Computed values

Q: What does r2SCAN+rVV10 give for the band of the bend of OH bonded to Si (mixed with the motion of the slab's own bonds; 10 modes per cell) on α-quartz SiO2(10-10) with 7.6 vicinal silanols per nm² (1.3 nm² cell) (remark: such values missed their lab check in r2SCAN+rVV10)?
A: The intensity-weighted centroid of the harmonic frequencies is 1037 cm-1 and the harmonic frequency ω of the deuterated analog (D for H) is 796 cm-1.